First-principles data

Formula & Symmetry & Functional & Calculated largest gap near E$_F$ [eV] & Calculated energy gap between occupied and unoccupied states [eV] & lab value \\
\hline
geikielite (MgTiO3) & R-3 & DD-r²SCANH & 6.173 & 6.173 & band gap = 3.7 eV (298 K) \\